DFT results

| compound | space group | system | functional | distance of the struck atom from its site (at 7.93 fs) [Å] | distance of the struck atom from its site (at 10.72 fs) [Å] | distance of the struck atom from its site (at 16.61 fs) [Å] | distance of the struck atom from its site (at 23.36 fs) [Å] | distance of the struck atom from its site (at 34.66 fs) [Å] | distance of the struck atom from its site (at 50.39 fs) [Å] |
|---|---|---|---|---|---|---|---|---|---|
| AlSb | F-43m | recoiling Sb atom, bonded to 4 Al, 144-atom cell at 0 K, kicked about 3° off [-1-1-1], 3° from pointing at a bonded neighbour, on a line that passes 0.1 Å from the Al atom 2.7 Å ahead, one trajectory after a recoil of 10.9 eV | r2SCAN molecular dynamics | 0.33 | 0.44 | 0.66 | 0.87 | 1.14 | 1.41 |